## Li3As4O12 in #12
r²SCAN results
remark: the magnetic order is undecided
magnetic moment: 0.05 μB/atom

## Ho3PON4 in #140
r²SCAN+rVV10 results
remark: 4f moments left out
magnetic moment: 0.00 μB/atom